First-principles data

CuGa<sub>2</sub>AsTe<sub>2</sub> [I-4m2, no. 119], (100) surface, outermost layer CuGa<sub>2</sub>AsTe<sub>2</sub>, subsurface CuGa<sub>2</sub>AsTe<sub>2</sub>, from the bulk band edges | r²SCAN+rVV10 | electron affinity 4.2 eV
BaNb<sub>8</sub>O<sub>14</sub> [Pbam, no. 55], (110) surface, outermost layer a half layer of Ba<sub>2</sub>O<sub>2</sub>, subsurface Nb, from the bulk band edges | HSE06 | electron affinity 3.1 eV
Be<sub>2</sub>SnGeP<sub>4</sub> [I-4, no. 82], (110) surface, outermost layer P, subsurface BeGe, from the bulk band edges | r²SCAN | electron affinity 4.4 eV
YAg(CO3)2 [C2/c], (22-1) surface, ending in O over O and 2 O, from the bulk band edges | r²SCAN | electron affinity 3.1 eV
BaYAgSe3 [P21/m], (001) surface, ending in Se over YSe, from the bulk band edges | r²SCAN+rVV10 | electron affinity 4.0 eV
Ba2GeO4 [P21/c], (010) surface, ending in half a plane of Ba2O2 over Ba, 2 O, GeO, GeO, 2 O, Ba and Ba2O2, from the bulk band edges | r²SCAN | electron affinity -0.3 eV
AuInCr4S8 [F-43m], (311) surface, ending in half a plane of S over S, S and In, from the bulk band edges | HSE06 | electron affinity 4.8 eV
AgPdZr<sub>2</sub>F<sub>11</sub> [C2/m, no. 12], (11-1) surface, outermost layer F, subsurface F and Zr, from the bulk band edges | r²SCAN | electron affinity 5.3 eV